We ran revTPSS on Nb6CoCu in Pm-3 (+1.6% uniaxial strain along [001]) and found that its density of states within about 0.2 eV of the Fermi level is 0.970 states/eV per atom.
When Ac2ZnPb in Fm-3m, #225 is calculated with PBEsol, the density of states within about 0.2 eV of the Fermi level is 0.957 states/eV per atom, the mean Fermi velocity is 3.551 10⁵ m/s, the shear modulus (Hill average) is 15.65 GPa, the Young's modulus (Hill average) is 42.24 GPa, the elastic constant C11 is 58.79 GPa and the elastic constant C12 is 40.71 GPa.
When TaNbSiGe in Pmm2, #25 (at 1.5 GPa) is calculated with r²SCAN, the density of states within about 0.2 eV of the Fermi level is 0.336 states/eV per atom.
We ran LDA on TiNbC2 in P4/mmm and found that its density of states within about 0.2 eV of the Fermi level is 0.314 states/eV per atom and its mean Fermi velocity is 6.303 10⁵ m/s.
We ran PBE on C15 CaAl2 in Fd-3m, #227 and found that its density of states within about 0.2 eV of the Fermi level is 0.455 states/eV per atom.
When Ti in P6/mmm, #191 is calculated with PBE, the density of states within about 0.2 eV of the Fermi level is 0.980 states/eV per atom and the mean Fermi velocity is 2.209 10⁵ m/s.
When ZrTa in P-3m1, #164 is calculated with PBEsol, the density of states within about 0.2 eV of the Fermi level is 1.480 states/eV per atom and the mean Fermi velocity is 3.000 10⁵ m/s.
We ran LDA on TaSiCSn in P3m1 and found that its density of states within about 0.2 eV of the Fermi level is 0.723 states/eV per atom.
When P2O2Se in I4/mmm (on the lattice of P2O2S) is calculated with r²SCAN, the density of states within about 0.2 eV of the Fermi level is 0.090 states/eV per atom.
When rock-salt HfN in Fm-3m, #225 (biaxial ε∥ = +2.4%, (001) plane) is calculated with TPSS, the density of states within about 0.2 eV of the Fermi level is 0.306 states/eV per atom and the mean Fermi velocity is 10.64 10⁵ m/s.
We ran PBE on RuRhAl2 in Fm-3m (on the lattice of RuCoAl2) and found that its density of states within about 0.2 eV of the Fermi level is 0.265 states/eV per atom and its mean Fermi velocity is 8.493 10⁵ m/s.
When SrAl4 in I4/mmm, #139 (biaxial ε∥ = -1.5%, (110) plane) is calculated with PBEsol, the density of states within about 0.2 eV of the Fermi level is 0.253 states/eV per atom, the energy relative to the unstrained cell is 4.047 meV/atom and the mean in-plane stress, positive in tension is -2.013 GPa.
We ran PBEsol on ordered NiGe0.5Si0.5 in Pmn21, #31 (biaxial ε∥ = +3%, (001) plane) and found that its density of states within about 0.2 eV of the Fermi level is 0.281 states/eV per atom.
When Zr2CS MAX phase in P63/mmc, #194 is calculated with AM05, the density of states within about 0.2 eV of the Fermi level is 0.209 states/eV per atom.
We ran r²SCAN on Ba2MnNiO6 in P4/mmm, #123 and found that its density of states within about 0.2 eV of the Fermi level is 0.728 states/eV per atom, its spin polarisation near the Fermi level is -3.99 % and its largest spin moment on one atom is 2.763 μB.
We ran LDA on 1T-PtSe2 in P-3m1, #164 and found that its density of states within about 0.2 eV of the Fermi level is 0.250 states/eV per atom.
When C15 ZrV2 in Fd-3m is calculated with LAK, the density of states within about 0.2 eV of the Fermi level is 2.242 states/eV per atom.
We ran r²SCAN on Hf4ZrCN4 in Imm2, #44 and found that its density of states within about 0.2 eV of the Fermi level is 0.278 states/eV per atom.
We ran LDA on SnZr2CGe2 in P3m1, #156 and found that its density of states within about 0.2 eV of the Fermi level is 0.558 states/eV per atom.
When PtPd2NiSi4 in P4mm, #99 is calculated with r²SCAN (remark: doubtful: the k-mesh, or the interpolation on it, may be too coarse), the density of states within about 0.2 eV of the Fermi level is 0.248 states/eV per atom.
We ran PBEsol on ordered AuGa0.5Al1.5 in Pmmm, #47 (remark: doubtful: it relaxed to a cell whose proportions differ from the given one's by over 8%) and found that its density of states within about 0.2 eV of the Fermi level is 0.343 states/eV per atom.
When PbGe2C in P3m1, #156 (at 2 GPa) is calculated with r2SCAN+rVV10, the density of states within about 0.2 eV of the Fermi level is 0.426 states/eV per atom and the mean Fermi velocity is 7.746 10⁵ m/s.
When ordered Sn1.5Ge0.5C in I-4m2, #119 (+2% [110] uniaxial strain) is calculated with PBE (remark: doubtful), the density of states within about 0.2 eV of the Fermi level is 0.077 states/eV per atom.
When C54 TiSi2 in Fddd, #70 (biaxially strained by +3% in the (001) plane, cell otherwise fixed) is calculated with PBEsol, the density of states within about 0.2 eV of the Fermi level is 0.370 states/eV per atom, the energy relative to the unstrained cell is 24.83 meV/atom and the mean in-plane stress, positive in tension is 9.093 GPa.